compound & symmetry & case & functional & remark & result \\
\hline
MoW₃ & Immm, No. 71 & +2% isotropic strain within the (010) plane & SCAN+rVV10 & - & volume 16 A^3/atom \\
Zr₂S₃Te & P3m1, No. 156 & in the Sn₂S₃Te lattice & rVV10 & without LO-TO splitting & ω_max(Γ) 303 cm⁻¹ \\
Hf₂VSe₄Te₂ & P3m1, No. 156 & in the Hf₂SnSe₄Te₂ lattice & MGGAC & - & total magnetic moment per atom 0.1 μB per atom \\
BeCdZn2Te4 & R3m & - & r²SCAN & - & static relative permittivity 10 \\
HfZrB4 & Pmmm & 1 + 1 superlattice & HSE06 & - & DOS within ~0.4 eV of EF 0.084 states/eV per atom \\
HfRuN & P4/nmm, No. 129 & - & r²SCAN & - & volume 13 A^3/atom \\
Zn₂Al₂S₂Se₃ & P3̄m1, No. 164 & - & rVV10 & - & electron effective mass 0.27 mₑ \\
CsGaPH & P3m1, No. 156 & - & RPA@r2SCAN & - & ΔEf -0.4 eV per atom \\